Simulation summary

| crystal | space group | functional | result |
|---|---|---|---|
| NbLa3Sb5 | P6_3/mcm | r2SCAN+rVV10 | Fermi-level DOS including spin-orbit effects 0.49 per eV per atom |
| PuInMgCl6 | P-31c | r2SCAN+U | ΔHf -1.99 eV per atom |
| Au3Ba2Sb | Fmmm | DFT (r2SCAN) | Ba 5d partial density of states at the Fermi level per eV per Ba atom 0.40; Au 5d partial density of states at the Fermi level per eV per Au atom 0.068; Sb 5s partial density of states at the Fermi level per eV per Sb atom 0.016; Sb 5p partial density of states at the Fermi level per eV per Sb atom 0.44 |
| Co4YSi6 | I-42m | DFT (r2SCAN) | imaginary dielectric function ε2 (interband only) at 0.5 eV 49; imaginary dielectric function ε2 (interband only) at 0.75 eV 19; imaginary dielectric function ε2 (interband only) at 1 eV 9.1; imaginary dielectric function ε2 (interband only) at 1.25 eV 4.9; imaginary dielectric function ε2 (interband only) at 1.5 eV 8.6; imaginary dielectric function ε2 (interband only) at 2 eV 14 |
| Al3La2Si4 | Cmce | DFT (r2SCAN) | calculated energy gap 0.00 eV |
| SnSc2P | Cmcm | DFT (r2SCAN) | unscreened Drude plasma energy 2.95 eV; lowest of the three principal unscreened plasma energies 2.36 eV; lowest plasmon energy ħω_pl 15.91 eV; solar absorptivity of the opaque material 56 %; T_vis of a 10 nm film 28 %; hyperbolic window width 0.00 eV |
| La2Cu2Ag | Cmmm | DFT (r2SCAN) | La-site Vzz -4.27 ×10²¹ V/m²; ηQ(La) 0.81; modulus of the lanthanum nuclear quadrupole coupling e²Qq/h 21.3 MHz; max. NQR freq. (La) 4.24 MHz; Cu-site Vzz 4.95 ×10²¹ V/m²; ηQ(Cu) 0.05 |
| V4SiSb2 | I4/mcm | DFT (r2SCAN) | modulus of elasticity in shear 78.0 GPa; elastic modulus 181 GPa; Poisson's ratio σ 0.16; density 6.66 g cm⁻³; bulk modulus 88.1 GPa; A^U 0.09 |